DFT results

Calculations on an H atom (of a hydroxyl; nearest O at 0.981 and 1.65 Å; its O has Ga at 1.85 Å (which has 4 O), Zn at 2.13 Å (5 O)) at interstitial H (charge -1; as a hydroxyl; nearest metals Ga at 2.3 Å, Ga at 2.5 Å, Ga at 2.6 Å, Zn at 2.7 Å and Ga at 2.9 Å) in amorphous gallium-zinc oxide (5:1 Ga:Zn) with LAK on r2SCAN geometries (remark: such values missed their lab check, which had only other elements; a learned potential made the glass; metals trap two of the electrons) yield a C_Q (e²qQ/h) of ²H of 0.235 MHz and an electric field gradient asymmetry parameter of 0.09.
With HSE06 on r2SCAN geometries, we obtain for an H atom (neighbours Zn at 1.67 Å (which has 3 O), Zn at 1.87 Å (4 O), Zn at 2.01 Å (3 O); nearest O at 2.46 and 2.55 Å) at an O vacancy with one H 2.1 Å away (charge -1; as H on metal; the missing O was bonded to 1 Ga and 3 Zn; the metals nearest to the vacant site are Ga at 1.5 Å, Zn at 1.7 Å, Zn at 1.8 Å, Zn at 2.0 Å and Zn at 3.3 Å) in amorphous multicomponent oxide with In, Ga and Zn cations in a mole ratio of 1:1:2 (remark: such values missed their lab check, which had only other elements; a learned potential made the glass; it may ionize in a larger cell; metals trap two of the electrons, and in HSE06 such forms are almost never as stable as charge +1) a C_Q (e²qQ/h) of ²H of 0.032 MHz and an electric field gradient asymmetry parameter of 0.74.
Calculations on an H atom (neighbours Zn at 1.60 Å (which has 3 O), Zn at 1.71 Å (3 O); nearest O at 2.63 and 2.75 Å) at an O vacancy holding one H (charge -1; as H on metal; the missing O was bonded to 1 In and 3 Zn; nearest metals Zn at 1.9 Å, Zn at 2.1 Å, In at 2.3 Å, Zn at 2.4 Å and Zn at 2.8 Å) in amorphous indium-zinc oxide (1:2 In:Zn) with HSE06 on r2SCAN geometries (remark: such values missed their lab check, which had only other elements; a learned potential made the glass; it may ionize in a larger cell; metals trap two of the electrons, and in HSE06 such forms are almost never as stable as charge +1) yield a C_Q (e²qQ/h) of ²H of 0.064 MHz and an electric field gradient asymmetry parameter of 0.42.
With HSE06 on r2SCAN geometries, we obtain for an H atom (of a hydroxyl; nearest O at 0.971 and 2.40 Å; its O has In at 2.08 Å (which has 5 O), In at 2.29 Å (6 O), In at 2.44 Å (6 O)) at interstitial H (charge -1; as a hydroxyl; nearest metals In at 2.6 Å, In at 2.7 Å, In at 3.2 Å, In at 3.2 Å and In at 3.4 Å) in amorphous indium-zinc oxide (1:1 In:Zn) (remark: such values missed their lab check, which had only other elements; a learned potential made the glass; it may ionize in a larger cell; metals trap two of the electrons, and in HSE06 such forms are almost never as stable as charge +1) a C_Q (e²qQ/h) of ²H of 0.287 MHz and an electric field gradient asymmetry parameter of 0.02.
Calculations on an H atom (neighbours Zn at 1.60 Å (which has 3 O), Zn at 1.62 Å (3 O); nearest O at 2.44 and 2.69 Å) at an O vacancy holding two H (charge 0; as two H on metals; the missing O was bonded to 1 In and 2 Zn; nearest metals Zn at 2.0 Å, In at 2.1 Å, Zn at 2.3 Å, In at 3.4 Å and In at 3.4 Å) in amorphous indium-zinc oxide (2:1 In:Zn) with LAK on r2SCAN geometries (remark: such values missed their lab check, which had only other elements; a learned potential made the glass) yield a C_Q (e²qQ/h) of ²H of 0.066 MHz and an electric field gradient asymmetry parameter of 0.74.
With r2SCAN meta-GGA, we obtain for an H atom (neighbours In at 1.82 Å (which has 4 O), In at 1.94 Å (3 O); nearest O at 2.54 and 2.71 Å) at an O vacancy holding two H (charge 0; as two H on metals; the missing O was bonded to 3 In; nearest metals In at 1.8 Å, In at 2.3 Å, In at 2.4 Å, In at 3.1 Å and In at 3.3 Å) in amorphous indium-zinc oxide (5:1 In:Zn) (remark: such values missed their lab check, which had only other elements; a learned potential made the glass) a C_Q (e²qQ/h) of ²H of 0.069 MHz and an electric field gradient asymmetry parameter of 0.15.
With LAK on r2SCAN geometries, we obtain for an H atom (of a hydroxyl; nearest O at 0.981 and 1.97 Å; its O has Zn at 1.96 Å (which has 4 O), Zn at 2.01 Å (4 O), In at 2.28 Å (6 O)) at interstitial H (charge +1; as a hydroxyl; nearest metals Zn at 2.5 Å, Zn at 2.5 Å, Ga at 2.5 Å, In at 2.7 Å and In at 3.2 Å) in amorphous multicomponent oxide with In, Ga and Zn cations in a mole ratio of 2:1:2 (remark: such values missed their lab check, which had only other elements; a learned potential made the glass) a C_Q (e²qQ/h) of ²H of 0.244 MHz and an electric field gradient asymmetry parameter of 0.02.
With r2SCAN meta-GGA, we obtain for an H atom (of a hydroxyl; nearest O at 0.992 and 1.77 Å; its O has Ga at 1.91 Å (which has 4 O), Ga at 1.95 Å (5 O)) at interstitial H (charge +1; as a hydroxyl; nearest metals Ga at 2.3 Å, Ga at 2.5 Å, Ga at 2.6 Å, Ga at 2.7 Å and Ga at 2.9 Å) in amorphous In-Ga oxide (In:Ga = 1:5) (remark: such values missed their lab check, which had only other elements; a learned potential made the glass) a C_Q (e²qQ/h) of ²H of 0.213 MHz and an electric field gradient asymmetry parameter of 0.08.
With LAK on r2SCAN geometries, we obtain for an H atom (neighbours Ga at 1.56 Å (which has 3 O); nearest O at 2.25 and 2.35 Å) at interstitial H (charge -1; as H on metal; nearest metals Ga at 1.6 Å, Ga at 2.3 Å, Ga at 2.5 Å, Ga at 2.7 Å and Ga at 3.0 Å) in amorphous multicomponent oxide with In, Ga and Zn cations in a mole ratio of 2:3:1 (remark: such values missed their lab check, which had only other elements; a learned potential made the glass; usually not the lowest form at this charge) a C_Q (e²qQ/h) of ²H of 0.079 MHz and an electric field gradient asymmetry parameter of 0.17.
With HSE06 on r2SCAN geometries, we obtain for an H atom (neighbours Zn at 1.56 Å (which has 3 O), In at 2.03 Å (5 O); nearest O at 2.35 and 2.60 Å) at interstitial H (charge -1; as H on metal; nearest metals Zn at 1.6 Å, In at 2.0 Å, Zn at 2.4 Å, Zn at 2.6 Å and Zn at 3.2 Å) in amorphous multicomponent oxide with In, Ga and Zn cations in a mole ratio of 5:1:6 (remark: such values missed their lab check, which had only other elements; a learned potential made the glass; usually not the lowest form at this charge; includes a lasting rearrangement of the glass) a C_Q (e²qQ/h) of ²H of 0.062 MHz and an electric field gradient asymmetry parameter of 0.47.
Calculations on an H atom (neighbours Zn at 1.66 Å (which has 3 O), Ga at 1.72 Å (5 O); nearest O at 2.53 and 2.60 Å) at interstitial H (charge -1; as H on metal; nearest metals Zn at 1.7 Å, Ga at 1.7 Å, Zn at 2.7 Å, Zn at 3.0 Å and Zn at 3.1 Å) in amorphous Ga-Zn oxide (Ga:Zn = 1:2) with r2SCAN meta-GGA (remark: such values missed their lab check, which had only other elements; a learned potential made the glass; usually not the lowest form at this charge) yield a C_Q (e²qQ/h) of ²H of 0.074 MHz and an electric field gradient asymmetry parameter of 0.23.
Calculations on an H atom (of a hydroxyl; nearest O at 0.968 and 1.91 Å; its O has Ga at 1.89 Å (which has 5 O), Zn at 1.95 Å (4 O)) at interstitial H (charge +1; as a hydroxyl; nearest metals Zn at 2.4 Å, Ga at 2.4 Å, Ga at 2.6 Å, Zn at 2.6 Å and Ga at 2.8 Å) in amorphous gallium-zinc oxide (2:1 Ga:Zn) with r2SCAN meta-GGA (remark: such values missed their lab check, which had only other elements; a learned potential made the glass; includes a lasting rearrangement of the glass) yield a C_Q (e²qQ/h) of ²H of 0.281 MHz and an electric field gradient asymmetry parameter of 0.05.
With HSE06 on r2SCAN geometries, we obtain for an H atom (of a hydroxyl; nearest O at 0.993 and 1.76 Å; its O has In at 2.16 Å (which has 6 O), Zn at 2.21 Å (5 O), In at 2.27 Å (6 O)) at interstitial H (charge -1; as a hydroxyl; nearest metals Zn at 2.4 Å, Ga at 2.4 Å, In at 2.6 Å, In at 2.8 Å and Zn at 3.0 Å) in amorphous multicomponent oxide with In, Ga and Zn cations in a mole ratio of 2:1:3 (remark: such values missed their lab check, which had only other elements; a learned potential made the glass; metals trap two of the electrons, and in HSE06 such forms are almost never as stable as charge +1) a C_Q (e²qQ/h) of ²H of 0.211 MHz and an electric field gradient asymmetry parameter of 0.06.
With r2SCAN meta-GGA, we obtain for an H atom (neighbours Zn at 1.64 Å (which has 3 O), Zn at 1.73 Å (3 O); nearest O at 2.67 and 2.71 Å) at an O vacancy with one H 2.3 Å away (charge -1; as H on metal; the missing O was bonded to 1 In, 1 Ga and 1 Zn; the metals nearest to the vacant site are Ga at 1.6 Å, In at 1.8 Å, Zn at 2.6 Å, Zn at 2.9 Å and Ga at 3.4 Å) in amorphous multicomponent oxide with In, Ga and Zn cations in a mole ratio of 2:1:1 (remark: such values missed their lab check, which had only other elements; a learned potential made the glass; metals trap two of the electrons, and in HSE06 such forms are almost never as stable as charge +1) a C_Q (e²qQ/h) of ²H of 0.075 MHz and an electric field gradient asymmetry parameter of 0.24.
With r2SCAN meta-GGA, we obtain for an H atom (neighbours Ga at 1.67 Å (which has 3 O), Ga at 1.85 Å (3 O); nearest O at 2.69 and 2.70 Å) at an O vacancy holding one H (charge +1; as H on metal; the missing O was bonded to 2 Ga and 1 Zn; nearest metals Ga at 1.8 Å, Ga at 1.9 Å, Zn at 2.2 Å, Ga at 2.9 Å and Zn at 3.4 Å) in amorphous multicomponent oxide with In, Ga and Zn cations in a mole ratio of 1:3:2 (remark: such values missed their lab check, which had only other elements; a learned potential made the glass) a C_Q (e²qQ/h) of ²H of 0.074 MHz and an electric field gradient asymmetry parameter of 0.15.
Calculations on an H atom (neighbours Zn at 1.66 Å (which has 4 O), Zn at 1.69 Å (4 O); nearest O at 2.58 and 2.69 Å) at interstitial H (charge -1; as H on metal; nearest metals Zn at 1.7 Å, Zn at 1.7 Å, Ga at 3.1 Å, Ga at 3.2 Å and Ga at 3.4 Å) in amorphous gallium-zinc oxide (1:1 Ga:Zn) with HSE06 on r2SCAN geometries (remark: such values missed their lab check, which had only other elements; a learned potential made the glass; usually not the lowest form at this charge) yield a C_Q (e²qQ/h) of ²H of 0.084 MHz and an electric field gradient asymmetry parameter of 0.16.
Calculations on an H atom (of a hydroxyl; nearest O at 0.980 and 2.15 Å; its O has Zn at 2.11 Å (which has 4 O), In at 2.17 Å (5 O), In at 2.34 Å (6 O)) at interstitial H (charge +1; as a hydroxyl; nearest metals Zn at 2.4 Å, In at 2.5 Å, Zn at 2.7 Å, In at 2.8 Å and Ga at 2.8 Å) in amorphous multicomponent oxide with In, Ga and Zn cations in a mole ratio of 3:1:2 with LAK on r2SCAN geometries (remark: such values missed their lab check, which had only other elements; a learned potential made the glass) yield a C_Q (e²qQ/h) of ²H of 0.253 MHz and an electric field gradient asymmetry parameter of 0.05.
With r2SCAN meta-GGA, we obtain for an H atom (neighbours In at 1.93 Å (which has 5 O), In at 2.02 Å (4 O); nearest O at 2.63 and 2.63 Å) at an O vacancy holding two H (charge +2; as one H on metal and a hydroxyl; the missing O was bonded to 2 In and 2 Zn; nearest metals In at 2.1 Å, In at 2.1 Å, Zn at 2.2 Å, Zn at 2.5 Å and Ga at 3.4 Å) in a-InGaZnO4 obtained at a quenching rate of 3 K ps⁻¹ (remark: such values missed their lab check, which had only other elements; a learned potential made the glass; the sign means little, as η is near 1) a C_Q (e²qQ/h) of ²H of 0.029 MHz and an electric field gradient asymmetry parameter of 0.93.
Calculations on an H atom (of a hydroxyl; nearest O at 0.973 and 1.93 Å; its O has Ga at 1.92 Å (which has 5 O), Ga at 1.92 Å (5 O)) at an O vacancy holding two H (charge +2; as one H on metal and a hydroxyl; the missing O was bonded to 2 Ga and 1 Zn; nearest metals Ga at 1.8 Å, Ga at 1.9 Å, Zn at 2.6 Å, Ga at 2.9 Å and Ga at 3.7 Å) in amorphous In-Ga-Zn oxide (In:Ga:Zn = 1:4:1) with r2SCAN meta-GGA (remark: such values missed their lab check, which had only other elements; a learned potential made the glass) yield a C_Q (e²qQ/h) of ²H of 0.261 MHz and an electric field gradient asymmetry parameter of 0.08.
With r2SCAN meta-GGA, we obtain for an H atom (of a hydroxyl; nearest O at 1.020 and 1.54 Å; its O has In at 2.14 Å (which has 5 O), In at 2.19 Å (5 O), In at 2.34 Å (5 O)) at interstitial H (charge -1; as a hydroxyl; nearest metals Ga at 2.5 Å, In at 2.5 Å, In at 2.7 Å, In at 2.7 Å and In at 2.8 Å) in amorphous indium-gallium oxide (1:1 In:Ga) (remark: such values missed their lab check, which had only other elements; a learned potential made the glass; it may ionize in a larger cell; metals trap two of the electrons, and in HSE06 such forms are almost never as stable as charge +1; includes a lasting rearrangement of the glass) a C_Q (e²qQ/h) of ²H of 0.146 MHz and an electric field gradient asymmetry parameter of 0.05.
With r2SCAN meta-GGA, we obtain for an H atom (of a hydroxyl; nearest O at 0.969 and 2.22 Å; its O has In at 2.15 Å (which has 6 O), In at 2.16 Å (6 O)) at interstitial H (charge +1; as a hydroxyl; nearest metals In at 2.5 Å, In at 2.6 Å, In at 2.8 Å, Ga at 2.9 Å and In at 3.0 Å) in amorphous indium-gallium oxide (2:1 In:Ga) (remark: such values missed their lab check, which had only other elements; a learned potential made the glass; includes a lasting rearrangement of the glass) a C_Q (e²qQ/h) of ²H of 0.290 MHz and an electric field gradient asymmetry parameter of 0.04.
With LAK on r2SCAN geometries, we obtain for an H atom (neighbours Ga at 1.58 Å (which has 4 O); nearest O at 2.57 and 2.62 Å; H at 2.26 Å) at an O vacancy holding two H (charge 0; as two H on metals; the missing O was bonded to 3 Ga; nearest metals Ga at 1.8 Å, Ga at 1.9 Å, Ga at 2.0 Å, Ga at 2.8 Å and Ga at 3.2 Å) in non-crystalline Ga2O3 (remark: such values missed their lab check, which had only other elements; a learned potential made the glass) a C_Q (e²qQ/h) of ²H of 0.075 MHz and an electric field gradient asymmetry parameter of 0.06.
With r2SCAN meta-GGA, we obtain for an H atom (of a hydroxyl; nearest O at 0.987 and 1.59 Å; its O has Ga at 2.00 Å (which has 5 O), Ga at 2.14 Å (6 O), In at 2.32 Å (5 O)) at interstitial H (charge -1; as a hydroxyl; nearest metals Ga at 2.5 Å, Ga at 2.5 Å, Ga at 2.5 Å, Ga at 2.6 Å and In at 2.8 Å) in amorphous In-Ga oxide (In:Ga = 1:2) (remark: such values missed their lab check, which had only other elements; a learned potential made the glass; metals trap two of the electrons, and in HSE06 such forms are almost never as stable as charge +1; includes a lasting rearrangement of the glass) a C_Q (e²qQ/h) of ²H of 0.217 MHz and an electric field gradient asymmetry parameter of 0.03.
Calculations on an H atom (of a hydroxyl; nearest O at 0.987 and 1.79 Å; its O has In at 2.21 Å (which has 5 O), In at 2.22 Å (4 O)) at interstitial H (charge -1; as a hydroxyl; nearest metals In at 2.5 Å, In at 2.6 Å, In at 2.8 Å, In at 3.0 Å and In at 3.3 Å) in amorphous In-Ga oxide (In:Ga = 3:1) with HSE06 on r2SCAN geometries (remark: such values missed their lab check, which had only other elements; a learned potential made the glass; it may ionize in a larger cell; metals trap two of the electrons, and in HSE06 such forms are almost never as stable as charge +1) yield a C_Q (e²qQ/h) of ²H of 0.233 MHz and an electric field gradient asymmetry parameter of 0.06.